Q: What does the RPA on the rivals' mixture (on r2SCAN's orbitals) give for Mo5Ge3 (I4/mcm)?
A: The RPA energy relative to competing phases is 20 meV/atom.

Task: estimate the the RPA on the rivals' mixture (on r2SCAN's orbitals) result for AlAuZn2S4 (I-42m).
Answer: RPA energy relative to competing phases 81 meV/atom

Task: estimate the the RPA on the rivals' mixture (on r2SCAN's orbitals) result for Ti8C2N (C2/m).
Answer: RPA energy relative to competing phases 96 meV/atom

Q: What does the RPA on the rivals' mixture (on r2SCAN's orbitals) give for Pt5Se8 (F-43m)?
A: The RPA energy relative to competing phases is 82 meV/atom.

Task: estimate the the RPA on the rivals' mixture (on r2SCAN's orbitals) result for HfTe3 (P21/m).
Answer: RPA energy relative to competing phases 21 meV/atom

Q: What does the RPA on the rivals' mixture (on r2SCAN's orbitals) give for Hg4TeSe3 (I-42m)?
A: The RPA energy relative to competing phases is 34 meV/atom.